Calculated properties

[r2SCAN with HSE06 band edges] ζ-niobia, C_i defect (remark: a further charge may be stable; a lower state may be missing): highest stable charge = 4 e, lowest stable charge = 0.00 e
[r2SCAN+rVV10] MFM capacitor at V = 0 (film: Pca21 Hf0.5Zr0.5O2 (001), both electrodes: TiN (111) with Ti termination), 8 cation planes thick, ordered alloy, rock-salt TiN strained to fit the film, abrupt single-domain model, polarization counted from cubic fluorite, with 1/2 N added for each outermost cation at its top interface, polarized toward the top interface, planes counted from the interface that the polarization points away from (remark: not checked against measurements): out-of-plane polar cation-anion offset in cation plane 2 = 0.25 Å, out-of-plane polar cation-anion offset in cation plane 3 = 0.26 Å, out-of-plane polar cation-anion offset in cation plane 4 = 0.26 Å, out-of-plane polar cation-anion offset in cation plane 5 = 0.26 Å, out-of-plane polar cation-anion offset in cation plane 6 = 0.25 Å, out-of-plane polar cation-anion offset in cation plane 7 = 0.22 Å
[harmonic transition-state theory on r2SCAN+rVV10//rev-vdW-DF2] dissociation of adsorbed CH3CH2CC into adsorbed CH3CHCC and H on the Co/Si-terminated CoSi2(110) surface (remark: the same calculation in rev-vdW-DF2 missed its lab check on barriers): log10 of the forward rate constant in s⁻¹ (200 °C) = 4.2, log10 of the forward rate constant in s⁻¹ (300 °C) = 5.6, log10 of the forward rate constant in s⁻¹ (400 °C) = 6.6, log10 of the backward rate constant in s⁻¹ (300 °C, per site at unit coverages) = 8.1
[transition-state theory on RPBE//r2SCAN+rVV10] amorphous InGaZnO4 with 6.9 OH per nm², reaction O-H* + O-AlMe2* → (O)2AlMe* + CH4 (later ligand exchange; following O-H* + AlMe3 → O-AlMe2* + CH4; the grafted Al is bonded to one O and one OH of the surface), 1.16 nm² cell (remark: r2SCAN+rVV10 missed its lab check on barriers; one patch of a glass that a learned potential made): log10 of the rate constant of crossing the barrier in s⁻¹ (100 °C) = -5.6, log10 of the rate constant of crossing the barrier in s⁻¹ (200 °C) = -2.0, log10 of the rate constant of crossing the barrier in s⁻¹ (300 °C) = 0.3, log10 of the rate constant of crossing the barrier in s⁻¹ (400 °C) = 2.0
[ωB97M-V with measured sublimation enthalpies and rev-vdW-DF2's formation energy of the solid] reaction Ti(N(CH3)2)4(g) + 4 SiH3Cl(g) → TiSi2(s) + 4 CH3NCH2(g) + 2 SiCl2(g) + 8 H2(g) (remark: this method missed its lab check): reaction enthalpy at 298 K = 6.11 eV
[HSE06 hybrid DFT] Si vacancy with added 2 H near the interface of SiO2 on Si(001) (model 3), 3.4 angstroms inside the silicon from interface 1 (remark: one site in one model; a metastable level; includes a wider rearrangement of the stack; this method missed its lab check): transition level above valence band of Si (+2/+1) = 0.04 eV
[r2SCAN+rVV10] Mo_5 cluster on α-cristobalite SiO2(101) (4.9 Si-H/nm²), lowest-energy non-flat-lying structure: shortest Mo-Mo distance within the cluster = 2.22 Å, shortest distance to a surface H atom = 1.83 Å, net Bader charge on the cluster = 0.63 e, net Hirshfeld spin moment on the cluster = 0.1 μB, adhesion energy against the free cluster frozen in this shape (positive if bound) = 2.53 eV
[PBEsol on HSE06 geometries] diamond (carbon), C_i defect, charge +1, spin 1/2, about D2 symmetry, nucleus: C with 4 C at 1.41 to 1.58 Å, 1.41 Å from the atom with the most spin, mean of 4 alike: isotropic ¹³C hyperfine coupling a = 21.5 MHz, axial ¹³C hyperfine coupling b (A∥ = a + 2b) = 3.90 MHz, net spin on the atom (in its Voronoi cell) = 0.025 electrons
[r2SCAN with spin–orbit coupling] L12 MgAg3 (space group Pm-3m) (remark: not checked against measurements): squared Drude plasma energy = 79.5 eV²
[r2SCAN with HSE06 band edges] zinc-blende cadmium(II) sulfide (space group F-43m), O_i defect (remark: a lower state may be missing; a charge may not be stable): transition level above valence band (0/-2) = 2.00 eV, transition level below conduction band (0/-2) = 0.10 eV
[optB88-vdW//rev-vdW-DF2] CH2NH2(ads) → CH2NH(ads) + H(ads) on the Ir(111) surface (remark: not checked against measurements): reaction energy (each species adsorbed separately) = 0.19 eV
[r2SCAN + defect scattering theory] copper (Cu) (space group Fm-3m), O_i defect: residual resistivity in the dilute limit = 6.78 μΩ cm per at.%
[r2SCAN+rVV10] amorphous Si3N4 functionalized with NH2 (4.3/nm²) and NH (4.3/nm²), etch step (*N)3Si(NH2) + HF(g) → (*N)2SiF(NH2) + *NH (HF breaking the Si-N back bond), at the silicon atom originally bound to nitrogen at 1.73, 1.73, 1.79 and 1.79 Å, with the 1.79 Å bond being cleaved, 1.16 nm² slab model (remark: this method missed its lab check on barriers; its edge-sharing tetrahedra may be unusually reactive; one patch of a glass that a learned potential made; one site of one small amorphous model; the surface is metastable, as it has a lower form): activation barrier (from the adsorbed state) = 0.64 eV, transition-state energy (relative to the separated reactants) = -0.12 eV, reverse barrier = 1.70 eV
[DLPNO-CCSD(T)/CBS//B3LYP-D4 plus ωB97M-V/SMD solvation] HCl-mediated Si–O bond scission in the SiO2 model cluster SiF3-OSiH3 in water, associative mechanism, 3 additional explicit waters, preformed etchant complex at 1 mol/L (remark: this method missed its lab check): Gibbs energy of the reactant complex relative to the separated reactants (25 °C) = 25.7 kJ/mol, Gibbs energy of the first transition state relative to the separated reactants (Si-O forms, 25 °C) = 46.1 kJ/mol, Gibbs energy of the first intermediate relative to the separated reactants (adduct, 25 °C) = 37.3 kJ/mol, Gibbs energy of the second transition state relative to the separated reactants (H transfer, 25 °C) = 70.2 kJ/mol, Gibbs energy of the second intermediate relative to the separated reactants (adduct, 25 °C) = 47.9 kJ/mol, Gibbs energy of the third transition state relative to the separated reactants (Si-Cl forms and 2 H transfers, 25 °C) = 78.2 kJ/mol
[DFT (PBEsol)] wurtzite-type Zn0.67Mg0.33O containing Ce at 2.08% of cation sites and charge-balancing cation vacancies at 2.08% of cation sites, fully relaxed, single Zn30Mg16CeO48 SQS (remark: not checked against measurements): lattice constant a = 3.243 Å, lattice constant c = 5.204 Å
[CCSD(T)//ωB97X-D3(BJ)] gas-phase dissociation GeMe3(NH2) → GeMe2(NH2) + CH3 (remark: not checked against measurements): bond dissociation energy at 0 K = 3.38 eV
[B2GP-PLYP-D3(BJ)//ωB97X-D3(BJ)] gas-phase dissociative ionization e⁻ + SnCl2(PMe3) → SnCl2 + PMe3⁺ + 2 e⁻ (remark: not checked against measurements): thermochemical threshold energy at 0 K = 8.88 eV
[HSE06 hybrid DFT] wurtzite-type ZnS with calcium substituted on 16.7% of the cation sites, no applied stress, one SQS realization with cell contents Zn40Ca8S48, uniformly poled (one domain) (remark: not checked against measurements; uncertain, as one strain is very soft; functionals disagree widely): piezoelectric constant d33 = 11.5 pm/V
[ωB97M-V//ωB97X-D3(BJ)] gas-phase dissociation SiMeF3⁺ → SiF3⁺ + CH3 (remark: not checked against measurements): dissociation energy at 0 K = 1.74 eV
[CCSD(T)//ωB97X-D3(BJ)] gas-phase dissociative ionization e⁻ + In(dmae) → In⁺ + dmae + 2 e⁻, dmae: 2-dimethylaminoethoxo (remark: not checked against measurements): thermochemical threshold energy at 0 K = 9.71 eV
[r2SCAN meta-GGA] boron nitride (BN) (space group F-43m), coherent twin interface on the (111) plane, rotation twin, +3% strain along the plane normal (tension positive), mechanical work at that constant stress taken into account, period 34 Å (remark: not checked against measurements; a shift away from the gap comes only from the repetition): computed band gap narrowing = -0.051 eV, valence band edge relative to the perfect crystal's = 0.013 eV, conduction band edge relative to the perfect crystal's = 0.063 eV
[DFT (PBEsol)] tetragonal (P42/nmc) ZrO2:Ni with Ni at a cation-site fraction of 3.12% and compensating V_O at an O-site fraction of 1.56%, fully relaxed, single Zr31NiO63 SQS (remark: the same calculation in r2SCAN+rVV10 missed its lab check): energy relative to the polar Pca21 phase = 18.3 meV per formula unit
[PBE0-D3(BJ)//ωB97X-D3(BJ)] gas-phase dissociative electron attachment e⁻ + MoMeCl → MoMe + Cl⁻ (remark: not checked against measurements): thermochemical threshold energy at 0 K = 0.48 eV
[scalar-relativistic ωB97M-V] an isolated pair of neutral Cl and Sn atoms, lowest electronic state found, relative to the separate atoms (remark: not checked against measurements): interaction energy (0.6 Å apart) = 913.5 eV, interaction energy (0.7 Å apart) = 543.4 eV, interaction energy (0.8 Å apart) = 329.0 eV, interaction energy (0.9 Å apart) = 207.8 eV, interaction energy (1 Å apart) = 136.3 eV, interaction energy (1.1 Å apart) = 91.39 eV